Computed values

| formula | system | functional | theoretical widest DOS gap near the Fermi level E_F [eV] | theoretical HOMO-LUMO energy gap ΔE_HL [eV] |
|---|---|---|---|---|
| cubic double perovskite strontium aluminum tantalate | Ga_Al defect, 1 out of 4 | evGW@r²SCAN | 6.205 | 6.205 |